Simulation summary

Formula; System; Functional; Remark; Fermi level, counted upwards from the conduction band minimum, at which the ion takes two electrons and parts into a neutral O vacancy and a distant ion (charge +1) [eV]
Cl occupying the oxygen site in underdense a-InGaZnO4 (ρ = 5.53 g cm⁻³); O site with Ga–O = 1.87 Å and In–O = 2.11, 2.24, 2.42 Å before defect formation; DFT (r2SCAN); "a learned potential made the glass; not checked against measurements; one site in one model; includes a lasting rearrangement of the glass"; 0.45
F on O's site in amorphous In-Ga oxide (In:Ga = 1:2); at an O site originally bonded to Ga at 1.86 Å, Ga at 1.87 Å, Ga at 2.06 Å; HISS; "a learned potential made the glass; not checked against measurements; one site in one model"; 0.47
substitutional fluorine impurity (F_O) in amorphous In-Ga-Zn-O of composition In:Ga:Zn = 2:1:3; O site with Ga–O = 1.87 Å and Zn–O = 1.97, 2.02, 2.20 Å before defect formation; HISS; "a learned potential made the glass; not checked against measurements; one site in one model"; 0.72
F on O's site in amorphous In-Zn oxide (In:Zn = 1:5); at an O site originally bonded to Zn at 1.93 Å, Zn at 1.99 Å, Zn at 2.04 Å, Zn at 2.07 Å; HSE06 (relaxed in HSE06); "a learned potential made the glass; not checked against measurements; one site in one model"; 1.42